DFT results

* indium(III) phosphide, gallium substitutional on phosphorus (Ga_P), charge +3, spin 1/2, about Cs symmetry, nucleus: In with 4 P at 2.54 to 2.58 Å, 6.51 Å from the atom with the most spin, mean of 2 alike: HSE06 hybrid DFT (remark: this charge is never the stable one; the isotropic part lacks core polarization) A(¹¹⁵In) principal value (smallest in magnitude) 9.43 MHz, principal ¹¹⁵In hyperfine coupling constant of intermediate magnitude 10.0 MHz, largest-magnitude principal value of the ¹¹⁵In hyperfine tensor 22.6 MHz